{"formula": "Sr2ZrTiO6", "sg": "I4/m", "xc": "PBEsol", "calculated E_g^dir [eV]": 2.763}
{"formula": "Sr2LaRuO6", "sg": "R-3, #148", "xc": "HSE06@PBE", "max. atomic spin moment m_s [Bohr magnetons]": 2.022}
{"formula": "LiNbS3", "sg": "Cc, #9", "case": "at a pressure of 16 GPa", "xc": "optB86b-vdW", "remark": "doubtful: it includes the strain energy of another functional's geometry", "enthalpy difference with respect to the R-3c structure [meV per atom]": -128.5}
{"formula": "Ag5NiSn2", "sg": "Pm, #6", "case": "biaxially strained by +1% in the (100) plane", "xc": "PBEsol", "longest Sn bond length in the first coordination shell [Å]": 3.124, "strain component in the direction normal to (100) [%]": -1.304}